## otherwise bare GaAs(001)-c(4×4)α surface, reaction Cl* + H* → HCl(g) (recombinative desorption) at the two atoms of one dimer (Ga-Cl and As-H), central member of a block of dimers, supercell area 1.28 nm²
r²SCAN+rVV10 results
ZPE contribution to the activation energy: -0.09 eV
zero-point correction to ΔE_rxn, to the separated products: -0.05 eV

## CuCl(110), ligand transfer Cl* + Ga(CH3)3 → CH3* + GaCl(CH3)2, which hands CH3 to a top Cu atom (originally bonded to 3 Cl), 1.60 nm² cell
r²SCAN+rVV10 results
remark: other bonds change too; the whole slab distorted, so it may not be the real surface
ZPVE correction to the activation barrier from the adsorbed state: -0.01 eV
zero-point correction to the apparent activation barrier, measured from the separated reactants: 0.00 eV

## Ge(100)-(2×1), with one Br on each dimer atom, etch step H(g) → H (on the site's neighbour Ge), with the surface's Ge-Ge parted (the first reaction of H• near the Ge-Ge back bond of (*Ge)2(*GeBr)GeBr), 1.28 nm² cell
r²SCAN+rVV10 results
remark: the saddle may be that of another motion
change in zero-point energy from the adsorbed reactant to the transition state: 0.01 eV
ZPE(TS) − ZPE(separated reactants): 0.04 eV

## TiO2(101) (anatase), bare, reaction Ti(NMe2)3* → Ti(NMe2)2* + NMe2* (further dissociation; following Ti(NMe2)4 → Ti(NMe2)3* + NMe2*; the grafted Ti is bonded to three O of the surface), simulation cell of area 1.16 nm²
r²SCAN+rVV10 results
ΔZPE of the activation barrier: -0.03 eV
zero-point correction to the reaction energy: -0.01 eV